With DFT (r2SCAN), we obtain for the (1 0 3) facet of TiMo3 (Immm, #71) a surface energy γ of 3.1 J/m2. Calculations on the (20-21) facet of Hf2ZnN (P63/mmc, #194) with DFT (r2SCAN) yield a surface energy γ of 1.8 J/m2. Calculations on the (0 0 1) facet of CaSnF4 (P4/mmm, #123) with DFT (r2SCAN) (remark: may be polar) yield a surface energy γ of 2.4 J/m2. With DFT (r2SCAN), we obtain for the (1 0 0) facet of Zn3Al2S6 (C2, #5) a surface energy γ of 0.7 J/m2. Calculations on the (1 1 2) facet of Co6InGe (P4/mmm, #123) with DFT (r2SCAN) yield a surface energy γ of 1.5 J/m2. With DFT (r2SCAN), we obtain for the (1 1 1) facet of BaIn6Sn (P4/mmm, #123) a surface energy γ of 0.5 J/m2. Calculations on the (0 1 1) facet of CaCd2 (Imma, #74) with DFT (r2SCAN) yield a surface energy γ of 0.6 J/m2. With DFT (r2SCAN), we obtain for the (01-12) facet of Ca2MgNi16 (R3m, #160) a surface energy γ of 1.8 J/m2. Calculations on the (3 1 2) facet of Cu3GeTe4 (I-42m, #121) with r2SCAN+rVV10 yield a surface energy γ of 0.6 J/m2. Calculations on the (0 0 1) facet of HfCuGe2 (P4/nmm, #129) with DFT (r2SCAN) yield a surface energy γ of 1.8 J/m2. Calculations on the (1 1 6) facet of Nb2Mo (I4/mmm, #139) with DFT (r2SCAN) yield a surface energy γ of 2.8 J/m2. Calculations on the (1 0 0) facet of ferroelectric strontium bismuth niobium oxide with DFT (r2SCAN) yield a surface energy γ of 0.8 J/m2. Calculations on the (1 0 0) facet of La2ZnO4 (Cmce, #64) with DFT (r2SCAN) (remark: may be polar) yield a surface energy γ of 2.0 J/m2. Calculations on the (112) surface of Cu3SnTe4 (I-42m) with r2SCAN+rVV10 yield a surface energy γ of 0.5 J/m2. With DFT (r2SCAN), we obtain for the (1 1 2) facet of iron trigallide (FeGa3) (P42/mnm, #136) (NM calculation) a surface energy γ of 1.6 J/m2. Calculations on the (2 1 1) facet of BeGeAs2 (I-42d, #122) with r2SCAN+rVV10 yield a surface energy γ of 1.2 J/m2. Calculations on the (10-10) facet of barium zinc oxide (BaZnO2) (P3121, #152) with DFT (r2SCAN) yield a surface energy γ of 1.0 J/m2. With DFT (r2SCAN), we obtain for the (1 0 0) facet of Er2MgGa2 (P4/mbm, #127) a surface energy γ of 1.4 J/m2. Calculations on the (0 0 1) facet of cadmium gallium oxide (CdGa2O4) (Pnma, #62) with DFT (r2SCAN) yield a surface energy γ of 1.2 J/m2. Calculations on the (1 0 3) facet of PrPd2As2 (I4/mmm, #139) with DFT (PBEsol) yield a surface energy γ of 0.7 J/m2. With r2SCAN+rVV10, we obtain for the (010) surface of Cu2SnTe3 (Imm2) a surface energy γ of 0.4 J/m2. Calculations on the (1 3 0) facet of barium zinc oxysulfide (BaZnOS) (Cmcm, #63) with DFT (r2SCAN) yield a surface energy γ of 0.6 J/m2. With DFT (r2SCAN), we obtain for the (0 0 1) facet of MnCoGa (I4mm, #107) a surface energy γ of 1.5 J/m2. Calculations on the (10-11) facet of MgZn4Se5 (P3m1, #156) with DFT (r2SCAN) yield a surface energy γ of 0.5 J/m2.